Simulation summary

Formula  Space group  Method  Result
hexagonal ZrP  P63/mmc  DFT-PBEsol  phonon-limited resistivity along the most conductive direction at 300 K 21.80 μΩ·cm; ρ$_{max}$/ρ$_{min}$ over crystal directions 1.55; ρ$_{ph}$(77 K) from Ziman's resistivity formula 2.73 μΩ·cm; phonon-limited TCR at 300 K 0.39 % per K; electron momentum relaxation time at 300 K (Drude model) 20.4 fs; unscreened plasma energy ħω_p calculated with the PBEsol functional 3.12 eV
LiMg2Au  F-43m  DFT-r2SCAN  spectral bandwidth of optical hyperbolicity 0.00 eV; chroma 12; CIE L* 83; a* (redness/greenness) 6; b* -10; lowest plasma energy E$_p$ over electric-field directions 7.59 eV